Simulation summary

Formula; System; Method; Remark; Result
(0001) twin–matrix interface in WC-type WC; -; RPBE; not checked against measurements; separation energy 8.06 J/m^2
(433) boundary between twin-related β-Sn grains; -; DFT-PBEsol; "not checked against measurements; a lower structure may exist; the work of separation may be too high; may not be converged; the cut leaves faces that lie above the crystal's plain ones; may depend on the cell's size; the boundary is a wide layer"; separation energy 0.96 J/m^2
(31-43) twin boundary in A3 Re; -; DFT-PBEsol; not checked against measurements; separation energy 5.96 J/m^2
(11-28) twin boundary of TaN in its WC-type structure; -; DFT-r2SCAN; not checked against measurements; separation energy 4.40 J/m^2
Cu/S/Cu sandwich with fcc (111) leads and an S coverage of 3 atoms/nm²; bottom-up stacking order, aligned close-packed rows, the two electrodes twinned with respect to each other; DFT-r2SCAN; "this method missed its lab check; an idealized interface"; work of separation at the weakest cut 2.39 J/m^2
β-Ga2O3 twin boundary with twin plane (-201); -; DFT-PBEsol; not checked against measurements; separation energy 1.60 J/m^2
C11b WSi2(110) homojunction with an interfacial oxygen coverage of 15.5 atoms/nm²; bottom layer named first, in-plane close-packed directions parallel; DFT-r2SCAN; "this method missed its lab check; an idealized interface; the parted faces rebuild; a lower structure may exist"; work of separation at the weakest cut 1.75 J/m^2
bcc Mo(110) / 14.2 O atoms per nm² / bcc W(110) junction; stacking listed from the bottom, up to 0.3% strain, close-packed rows aligned; DFT-PBEsol; "the same calculation in r2SCAN missed its lab check; an idealized interface"; work of separation at the weakest cut 1.78 J/m^2
Σ25[001](430) STGB in BCC Nb; -; DFT-PBEsol; "not checked against measurements; the work of separation may be too high; may not be converged; may depend on the cell's size"; separation energy 4.09 J/m^2
the Σ17 (410)[001] symmetric tilt grain boundary in rock-salt TiN; -; DFT-PBEsol; not checked against measurements; separation energy 1.60 J/m^2
Mo-terminated A15 Mo3Si(001) / 7 Cl atoms per nm² / Mo2Si-terminated A15 Mo3Si(001) junction; bottom layer named first, in-plane close-packed directions parallel; DFT-PBEsol; "the same calculation in r2SCAN missed its lab check; an idealized interface; a lower structure may exist"; work of separation at the weakest cut 1.79 J/m^2
bcc W(110)/N/bcc W(110) junction with 3.5 N atoms per nm²; bottom layer named first, in-plane close-packed directions parallel; RPBE; "the same calculation in r2SCAN missed its lab check; an idealized interface"; work of separation at the weakest cut 4.85 J/m^2